Simulation summary

reaction Ru(C6H6)(chd)* → Ru(chd)* + C6H6* on Ru(0001) precovered with 7.5 NH per nm², 1.59 nm² cell, chd: 1,3-cyclohexadiene / rev-vdW-DF2 (remark: this method missed its lab check on clean surfaces' barriers; the path may rise further; only an estimate, as no saddle converged) / activation energy from the adsorbed reactant 1.48 eV / Ea,app (from the gas-phase reactant) 0.64 eV
elementary step CH2OH* → CHOH* + H* at the Al/Sc-terminated (111) surface of Al3Sc / r2SCAN+rVV10//rev-vdW-DF2 (remark: the same calculation in rev-vdW-DF2 missed its lab check) / activation energy from the adsorbed reactant 1.26 eV